DFT results

| crystal | symmetry | case | method | remark | result |
|---|---|---|---|---|---|
| ilmenite NaSbO3 | R-3 | (0001) surface | r²SCAN+rVV10 | - | surface energy per unit area 0.47 J m⁻² |
| Fe3CoAl4 | #123 | - | PBEsol | the magnetic order is undecided | maximum on-site magnetic moment 0.74 Bohr magnetons; saturation magnetic polarisation J_s 0.24 T; magnitude of the spin polarisation of the Fermi-level density of states 70 %; energy of the lowest non-ferromagnetic order relative to the ferromagnetic state 2 meV per magnetic atom |
| Ti6N5 | C2/m | - | r²SCAN | - | atomic volume 10.3 Å³ per atom |
| MgSn2O3 | #62 | (102)-oriented surface | r²SCAN | - | surface energy per unit area 0.50 J m⁻² |